We ran r2SCAN+rVV10 on a free-standing Hf0.5Zr0.5O2 slab (parent phase: polar orthorhombic Pca21, orientation: (101), cation layers: 8) (polar axis c, Hf and Zr in alternate planes, with 1 × (O²⁻ added on the positive face and O²⁻ taken off on the negative face) per 37 Å² cell) (remark: not checked against measurements; it may have no barrier to the lower form; only metastable) and found that its Δd_7,8/d_bulk (cation layers counted from the positive-polarization face) is -6.4 %. We ran r2SCAN+rVV10 on a free-standing (101) film of 8 cation layers cut from polar orthorhombic (Pca21) HfO2 (polar axis c, with 1 HF taken up on each face per 36 Å² cell) (remark: not checked against measurements) and found that its Δd_7,8/d_bulk (cation layers counted from the positive-polarization face) is -7.2 %.